* methyl-functionalized amorphous SiO2 (model of SiOCH) with 2.8 Si-CH3/nm² and 1.4 OH/nm², reaction [C4H7O2]* + Ru(tmm)(CO)3 → [C4H7O2]Ru(tmm)(CO)2* + CO (Ru(tmm)(CO)3 = tricarbonyl(trimethylenemethane)ruthenium) at a full inhibitor layer of butanoic acid (bound by nPrCOOH + OH* → C4H7O2* + H2O; 0.7 per nm²), 1.45 nm² supercell, gas pressure 10 Pa: transition-state theory on optB88-vdW//r2SCAN+rVV10 (remark: not checked against measurements; an unconfirmed saddle; one patch of a glass that a learned potential made; the slab may have a lower form; with estimated vibrations) base-10 logarithm of the per-site net rate in s⁻¹ at 150 °C, assuming no competing reactions -15.2, base-10 logarithm of the per-site net rate in s⁻¹ at 250 °C, assuming no competing reactions -12.4, base-10 logarithm of the per-site net rate in s⁻¹ at 350 °C, assuming no competing reactions -10.5